Calculated properties

Al4GaSb5 in R3m was studied in hybrid DFT (HSE06), where its computed lowest direct band-gap energy E_dir equals 1.350 eV. Measurements on Al0.8Ga0.2Sb (alloy, F-43m) find a band gap of 1.49 eV (300 K, cast ingot, p-type 8.6e17 to 2.8e18 cm-3, optical). Within hybrid DFT (HSE06), Zn3Hg2CdSe6 in P3m1 is found to have a computed lowest direct band-gap energy E_dir of 0.718 eV. Within hybrid DFT (HSE06), HfSiO4 in I41/amd (+0.5% uniaxial strain along [001]) is found to have a computed lowest direct band-gap energy E_dir of 7.631 eV, a strain-induced change in total energy of 0.342 meV per atom and a longitudinal stress in uniaxial tension (+) or compression (−) of 2.024 GPa. Within DD-RSH-CAM, ZnSnF6 (zinc hexafluorostannate) in R-3 (-3% biaxial strain in the (0001) plane) is found to have a computed lowest direct band-gap energy E_dir of 10.70 eV. BiSr2SbO6 in R-3 was studied in SCAN+rVV10, where its computed lowest direct band-gap energy E_dir equals 3.302 eV. BiYNa2O4 in P2/m (at 2.5 GPa) was studied in hybrid DFT (HSE06), where its computed lowest direct band-gap energy E_dir equals 3.440 eV. Within DFT (LDA), ZnCdMgTe3 in R3m is found to have a computed lowest direct band-gap energy E_dir of 0.818 eV. CuAu-ordered copper indium sulfide in P-4m2 was studied in mTASK, where its computed lowest direct band-gap energy E_dir equals 0.941 eV. In experiments on CuInS2 (chalcopyrite, I-42d), the band gap is 1.5 eV (298 K). Within r2SCANh, Zn2Be3SeTe4 in R3m (-0.75% uniaxial strain along [11-20]) is found to have a computed lowest direct band-gap energy E_dir of 2.244 eV. 1T-ZrS2 in P-3m1 was studied in rVV10, where its computed lowest direct band-gap energy E_dir equals 1.421 eV. Within rVV10, H3SBr in R3m (+3% uniaxial strain along [1-100], other dimensions held) is found to have a computed lowest direct band-gap energy E_dir of 4.119 eV. Rh2ZrHfP2 in R3m was studied in GW (G₀W₀@r2SCAN), where its computed lowest direct band-gap energy E_dir equals 1.705 eV. Within N12-SX, Be4Te3O in P-43m is found to have a computed lowest direct band-gap energy E_dir of 0.502 eV and a harmonic average of the effective mass of holes over crystal directions of 0.331 m₀. Within DFT-PBEsol, Ag4CaBaS4 in C2/m is found to have a computed lowest direct band-gap energy E_dir of 0.651 eV. Sn2GeSTe2 in P3m1 was studied in HSEsol, where its computed lowest direct band-gap energy E_dir equals 0.658 eV. Within RS-DDH, AlRbSiO4 in I-4 (on the lattice of KAlSiO4) is found to have a computed lowest direct band-gap energy E_dir of 8.670 eV. NaSnCl3 (sodium tin trichloride) in Cmc2_1 (on the lattice of NaSnBr3) was studied in hybrid DFT (HSE06), where its computed lowest direct band-gap energy E_dir equals 3.672 eV. MgCdO2 in R-3m (+1% biaxial strain in the (0001) plane) was studied in hybrid DFT (HSE06), where its computed lowest direct band-gap energy E_dir equals 3.357 eV, its strain-induced change in total energy equals 1.861 meV per atom and its direction-averaged in-plane stress σip (positive for tension) equals 2.848 GPa. Within hybrid DFT (HSE06), CdTe (cadmium telluride) in P3m1 is found to have a computed lowest direct band-gap energy E_dir of 1.631 eV. When CdTe (F-43m) is measured, the band gap is 1.49 eV (300 K). Within hybrid DFT (HSE06), AuRaSeF in P4/nmm is found to have a computed lowest direct band-gap energy E_dir of 1.082 eV and a harmonic average of the effective mass of holes over crystal directions of 0.525 m₀. NO2 (nitrogen dioxide) in P-1 (at 2 GPa) was studied in r2SCAN+D3(BJ), where its computed lowest direct band-gap energy E_dir equals 2.615 eV. Within hybrid DFT (HSE06), Nb2TiBaO8 in P-3m1 (+3% uniaxial strain along [11-20]) is found to have a computed lowest direct band-gap energy E_dir of 4.495 eV. AlLuLa2O6 in P2_1/c (on the lattice of La2LuScO6) was studied in r2SCAN+D3(BJ)-ATM, where its computed lowest direct band-gap energy E_dir equals 4.696 eV. K2AsF5 in I4mm was studied in GW (G₀W₀@LDA), where its computed lowest direct band-gap energy E_dir equals 8.486 eV.